DFT results

## C6H6N2OS2 (P21, No. 4)
r2SCAN+SOC results
r2SCAN E_g w/ SOC: 1.92 eV

## Si1 Sn1 Te3 (P-31m, No. 162)
DFT-HSE06 results
calculated fundamental gap including spin–orbit effects: 0.00 eV

## VMo4Si3 (I4/mcm)
DFT-r2SCAN results
unscreened plasma energy of the conduction electrons: 3.08 eV
minimum Drude plasma frequency over polarization directions: 2.99 eV
lowest plasmon energy ħω_pl: 22.10 eV
α_s (opaque sample): 39 %
visible transmittance T_vis at a film thickness of 10 nm: 20 %
energy width ΔE of the hyperbolic window: 0.00 eV

## Pd1 Si2 (Cmce, No. 64)
DFT-r2SCAN results
ω_p: 4.80 eV
Fermi-surface rms average of v_F: 6.40 ×10⁵ m/s
resistivity–mean free path product (ρλ): 15.6 ×10⁻¹⁶ Ω m²
ħω_p,min: 3.67 eV
maximum Drude plasma frequency: 5.35 eV
resistivity × MFP along the best axis: 13.8 ×10⁻¹⁶ Ω m²

## Gd3U2O10 (Cm)
r2SCAN+U results
volume: 13.0 Å3/atom

## K4 Np1 O12 Ta3 (Im-3m, No. 229)
DFT-HSE06 results
calculated energy gap: 2.90 eV

## C18H16N2PtS2 (Cc)
r2SCAN+rVV10 shifted to the HSE06 gap results
refractive index n (λ → ∞): 2.02
ε_inf: 4.07
index of refraction at 589 nm: 2.15
long-wavelength refractive-index anisotropy: 0.488
Δn(589 nm): 0.627
Abbe number: 7.7

## C1 Hf1 N1 Ti1 (R3m, No. 160)
DFT-r2SCAN results
bulk modulus: 264 GPa

## C18H22Br4Hg2S2 (P-1, No. 2)
r2SCAN+rVV10 results
second-order elastic constant C11: 25.5 GPa
second-order elastic constant C12: 11.5 GPa
second-order elastic constant C13: 11.6 GPa
second-order elastic constant C22: 16.0 GPa
second-order elastic constant C23: 9.9 GPa
second-order elastic constant C33: 22.8 GPa

## As2 La1 Ni1 (Cmcm, No. 63)
DFT-r2SCAN results
D(E_F): 0.45 per eV per atom

## Al5 Cu1 Se8 (P-42m, No. 111)
DFT-r2SCAN results
electron band mass: 0.27 m_0

## C2H6O6P2Pu (P21/c, No. 14)
DFT-HSE06 results
calculated E_g^dir: 3.21 eV

## Co1 F6 Mn1 Zn1 (P-31c, No. 163)
r2SCAN+U results
⟨V_Bader⟩(Zn): 8.5 Å3
⟨V_Bader⟩(Co): 9.1 Å3
⟨V_Bader⟩(Mn): 10.2 Å3
⟨V_Bader⟩(F): 13.4 Å3

## Hf2 Mo1 O6 (P-1, No. 2)
r2SCAN+U results
second-order elastic constant C44: 152 GPa
second-order elastic constant C55: 112 GPa
second-order elastic constant C66: 150 GPa
second-order elastic constant C14: -3.8 GPa
second-order elastic constant C15: 1.0 GPa
second-order elastic constant C16: -7.4 GPa

## Fe3 Ir4 Ni2 (C2/m, No. 12)
DFT-r2SCAN results
number of electrons in occupied 3d states per Fe atom: 6.6
iron 3d band centre (filled states only, Fermi level at zero): -3.36 eV
number of electrons in occupied 3d states per Ni atom: 8.8
nickel 3d band centre (filled states only, Fermi level at zero): -2.15 eV
number of electrons in occupied 5d states per Ir atom: 8.0
iridium 5d band centre (filled states only, Fermi level at zero): -3.71 eV

## C6H18CoHgN4Sb2Se5 (P-1, No. 2), 121Sb Mössbauer spectroscopy
r2SCAN+rVV10 results
⟨δ⟩ relative to InSb: -4.40 mm/s

## As1 Cl6 Cu1 Rb1 (C2, No. 5)
r2SCAN+rVV10 results
VB effective density of states at 300 K: 7.3e+20 per cm³
splitting between the top valence band and the next same-spin band: 0.03 eV
absolute energy difference between the majority- and minority-spin VBMs: 0.08 eV

## Nb5 Sn2 V1 (P-4m2, No. 115)
DFT-r2SCAN results
nearest-neighbour spacing d(Nb–Nb): 2.60 Å
nearest-neighbour Nb–V distance: 2.65 Å
nearest-neighbour V–Sn distance: 2.92 Å

## Co1 Fe3 O24 P6 Sb2 (R3, No. 146)
r2SCAN+U results
heat of formation: -2.09 eV per atom

## Cs1 Ge1 O2 Se1 Tl1 (P-1, No. 2)
r2SCAN+rVV10 results
number of electrons in occupied 4s states per Ge atom: 0.7
occupied Ge 4s band center relative to the valence band maximum: -8.05 eV
number of electrons in occupied 4p states per Ge atom: 1.1
occupied Ge 4p band center relative to the valence band maximum: -4.53 eV
number of electrons in occupied 2p states per O atom: 5.0
occupied O 2p band center relative to the valence band maximum: -3.32 eV

## Ir1 Mg1 Pd1 Sc1 (P4mm, No. 99)
DFT-r2SCAN results
real relative permittivity (n² − k²) at 633 nm: -11
absorptive part ε_2 of the complex permittivity for 633 nm light: 16

## Ca2 Pd2 Si1 (C2/c, No. 15)
DFT-r2SCAN results
energy width ΔE of the hyperbolic window: 0.00 eV
⟨ε_2^inter⟩ (800–2500 nm): 25

## Li2PaIrO6 (R-3)
DFT-r2SCAN results
lithium electric field gradient (V_zz): 0.143 ×10²¹ V/m²
asymmetry parameter η of the Li EFG tensor: 0.18
abs(C_Q) for Li: 0.138 MHz
frequency of the uppermost Li NQR line: 0.070 MHz
oxygen electric field gradient (V_zz): 8.39 ×10²¹ V/m²
asymmetry parameter η of the O EFG tensor: 0.25

## As2 Ca1 Ru1 (P4/nmm, No. 129), 99Ru Mössbauer spectroscopy
DFT-r2SCAN results
Ru Mössbauer shift δ (w.r.t. Ru metal): -0.47 mm/s
Ru quadrupole interaction eQV_zz: 0.38 mm/s
ruthenium electric field gradient (V_zz): 4.91 ×10²¹ V/m²
asymmetry parameter η of the Ru EFG tensor: 0.00

## VGaAl (Cmmm)
DFT-r2SCAN results
calculated energy gap: 0.00 eV

## Al1 At5 Ba5 (C2/m, No. 12)
r2SCAN+rVV10 results
ω_p: 0.55 eV
Fermi-surface rms average of v_F: 1.93 ×10⁵ m/s
resistivity–mean free path product (ρλ): 335 ×10⁻¹⁶ Ω m²
ħω_p,min: 0.49 eV
maximum Drude plasma frequency: 0.60 eV
resistivity × MFP along the best axis: 292 ×10⁻¹⁶ Ω m²

## O8 Ra2 V3 Y1 (Cmmm, No. 65)
r2SCAN+U results
volume: 13.4 Å3/atom

## Co1 F8 K3 Rb3 (R-3m, No. 166)
r2SCAN+U results
saturation magnetization: 0.11 T

## K2LiBP2O8 (P21/c)
DFT-r2SCAN results
modulus of rigidity: 32.7 GPa
Young's modulus E: 82.0 GPa
Poisson's ratio: 0.25
mass density: 2.63 g/cm3
B: 52.2 GPa
elastic anisotropy index Aᵁ: 1.0
expt.: K2LiBP2O8 (monoclinic): density = 2.632 g/cm³ (from X-ray cell)

## MgZn4Co6O16 (Cm)
r2SCAN+U shifted to the HSE06 gap results
refractive index n (λ → ∞): 2.60
ε_inf: 6.79
index of refraction at 589 nm: 3.11
long-wavelength refractive-index anisotropy: 0.274
Δn(589 nm): 0.441
direct-transition absorption onset at α = 1 × 10⁴ cm⁻¹: 1.75 eV

## Gd4 O4 Se4 Zr1 (C2/m, No. 12)
DFT-r2SCAN results
m_e* (DOS): 1.1 m_0
electron effective density of states (Nc) at 300 K: 2.8e+19 per cm³
E(next same-spin CB) − E(lowest CB): 1.08 eV
hole mass: 1.7 m_0
hole density-of-states effective mass: 5.0 m_0
VB effective density of states at 300 K: 2.8e+20 per cm³

## Ce1 Li3 Se3 (R-3, No. 148)
DFT-r2SCAN results
m_e* in the ab plane: 40 m_0